HSE predicts that the Ir4Co (110) surface (I4/m, no. 87) (4.2 Å thick film) has a density of states N(E) averaged over approximately E_F ± 0.2 eV of 0.499 states/eV per atom, a spin polarisation near the Fermi level of 2.03 % and a max. atomic spin moment m_s of 2.434 μ_B.